Simulation summary

siderite (FeCO3) (space group R-3c, rhombohedral), O-site N (N_O), 4.17% N doping by PBEsol (remark: doubtful) -> average DOS within approximately ±0.4 eV of the Fermi level 0.585 states/eV per atom, electron spin polarization in an energy window around EF -97.22 %
Zr3MoC4 (space group R-3m, rhombohedral), C-site B (B_C) (next to 3 Mo and 3 Zr), 25% B doping by PBEsol -> average DOS within approximately ±0.4 eV of the Fermi level 0.261 states/eV per atom
Ta3NbC3 (space group Cm, monoclinic) by r²SCAN -> average DOS within approximately ±0.4 eV of the Fermi level 0.281 states/eV per atom
Li3TlSe3 (space group Pm-3m, cubic) by PBE (remark: doubtful) -> average DOS within approximately ±0.4 eV of the Fermi level 0.253 states/eV per atom
Sn4Ge3C (space group P-43m, cubic) by PBE -> average DOS within approximately ±0.4 eV of the Fermi level 0.180 states/eV per atom, mixing enthalpy with respect to F-43m SnC and F-43m SnGe 145.8 meV per atom
Pt2S2SeTe (space group P3m1, trigonal), Se-site P (P_Se), 1 in every 4 substituted by rev-vdW-DF2 -> average DOS within approximately ±0.4 eV of the Fermi level 0.244 states/eV per atom
HfZr3CN3 (space group R3m, rhombohedral) by PBEsol -> average DOS within approximately ±0.4 eV of the Fermi level 0.266 states/eV per atom
Ti2HfCN2 (space group I4/mmm, tetragonal), neutral N interstitial (N_i), 30 atoms per supercell by PBE -> average DOS within approximately ±0.4 eV of the Fermi level 0.307 states/eV per atom
HfZr2Ti2N5 (space group Cm, monoclinic), neutral Zr vacancy defect (v_Zr) (site 2 of 2), 30 atoms per supercell by PBEsol -> average DOS within approximately ±0.4 eV of the Fermi level 0.292 states/eV per atom
ZnCuSi2O6 (space group Cm, monoclinic) by r²SCAN -> average DOS within approximately ±0.4 eV of the Fermi level 0.140 states/eV per atom, electron spin polarization in an energy window around EF -85.51 %, largest on-site spin moment 0.534 μ_B
TaWS2Se2 (space group P3m1), neutral Ta vacancy, 24-atom cell by PBE -> average DOS within approximately ±0.4 eV of the Fermi level 0.245 states/eV per atom
TiAlC2 (space group R-3m), neutral Al-on-Ti antisite, 28-atom cell by PBE -> average DOS within approximately ±0.4 eV of the Fermi level 0.441 states/eV per atom
NbPS (space group Immm), neutral P vacancy, 30-atom cell by PBE -> average DOS within approximately ±0.4 eV of the Fermi level 0.502 states/eV per atom
Hf2TiC3 (space group I4/mmm, tetragonal), C-site N (N_C) (next to 5 Hf and 1 Ti), 1 in every 15 substituted by r²SCAN -> average DOS within approximately ±0.4 eV of the Fermi level 0.141 states/eV per atom
Cu2NF (space group P-4m2, tetragonal) by PBEsol (remark: doubtful: the average over energy may be far from the value at the Fermi level itself, and can even change the other way) -> average DOS within approximately ±0.4 eV of the Fermi level 0.369 states/eV per atom
TiTaNbC3 (space group P3m1, trigonal), neutral Ti on the Nb site (Ti_Nb), 24 atoms per supercell by optB86b-vdW -> average DOS within approximately ±0.4 eV of the Fermi level 0.322 states/eV per atom
CoAgAl2 (space group P4/mmm, tetragonal), biaxially strained by -3% in the ordered crystal's own (001) plane by LDA -> average DOS within approximately ±0.4 eV of the Fermi level 0.456 states/eV per atom, largest on-site spin moment 0.004 μ_B
Mn3Ge (space group P63/mmc) by PBE -> average DOS within approximately ±0.4 eV of the Fermi level 1.047 states/eV per atom, electron spin polarization in an energy window around EF 23.22 %, largest on-site spin moment 1.613 μ_B; vs measured: ordered moment 2.4 μB (D0_19, for Mn, 77 K, composition Mn3.4Ge)
ordered TiSi0.75Ge0.25 (space group Fmmm, orthorhombic), Ti-site Sc (Sc_Ti) (site 2 of 2), 1 in every 16 substituted by PBE -> average DOS within approximately ±0.4 eV of the Fermi level 0.629 states/eV per atom
CaYPS (space group Pmmm, orthorhombic), neutral Y vacancy defect (v_Y), -1.6% biaxial strain in the (100) plane of the ordered structure, 32-atom supercell by PBEsol -> average DOS within approximately ±0.4 eV of the Fermi level 0.224 states/eV per atom
Hf2ZrSe5Te, sheet by PBEsol (remark: doubtful) -> average DOS within approximately ±0.4 eV of the Fermi level 0.147 states/eV per atom
ordered Hf0.5Zr0.5N (space group P-3m1, trigonal) by rev-vdW-DF2 -> average DOS within approximately ±0.4 eV of the Fermi level 0.261 states/eV per atom
ordered In0.8Ga0.2Sb (space group R3m, rhombohedral) by PBE (remark: doubtful) -> average DOS within approximately ±0.4 eV of the Fermi level 0.036 states/eV per atom
Li2MgPb (space group Fm-3m, cubic), neutral Pb vacancy defect (v_Pb), 32 atoms per supercell by PW91 (remark: doubtful) -> average DOS within approximately ±0.4 eV of the Fermi level 0.262 states/eV per atom
Zr4C3N (space group R-3m), B substituting for C (site 2 of 2), 1 in 12 by PBEsol -> average DOS within approximately ±0.4 eV of the Fermi level 0.181 states/eV per atom
Ta3Pb3SeS5 (space group P31m, trigonal) by LDA (remark: doubtful) -> average DOS within approximately ±0.4 eV of the Fermi level 0.298 states/eV per atom
ordered Hf0.6Zr0.4N (space group C2/m, monoclinic) by optB88-vdW -> average DOS within approximately ±0.4 eV of the Fermi level 0.308 states/eV per atom
Zr2V2S3Se5, sheet by r²SCAN -> average DOS within approximately ±0.4 eV of the Fermi level 0.338 states/eV per atom, electron spin polarization in an energy window around EF 69.78 %, largest on-site spin moment 1.279 μ_B
HfZrTaVTe8 (space group P2/m) by LDA -> average DOS within approximately ±0.4 eV of the Fermi level 0.576 states/eV per atom, largest on-site spin moment 0.000 μ_B, electron spin polarization in an energy window around EF 18.79 %
Mg2SnCdSe4 (space group P4/mmm), Cl substituting for Se (next to 4 Cd and 2 Mg), 6.25% Cl by PBEsol -> average DOS within approximately ±0.4 eV of the Fermi level 0.111 states/eV per atom
rocksalt YbSe (space group Fm-3m, cubic) by r²SCAN -> average DOS within approximately ±0.4 eV of the Fermi level 0.795 states/eV per atom
Si3GeCSn (space group Cm, monoclinic) by RPBE (remark: doubtful) -> average DOS within approximately ±0.4 eV of the Fermi level 0.152 states/eV per atom